With GGA-PBEsol, we obtain for tetragonal CSi5N8 [I-4] (-0.5% [001] uniaxial strain) an average transverse strain of 0.157 %.
With GGA-PBEsol, we obtain for tetragonal V2SnCGe2 [I-4m2] (lattice fixed to that of SnSi2CGe2) a mean density of states in a window of roughly ±0.2 eV centred on EF of 0.764 states/eV per atom.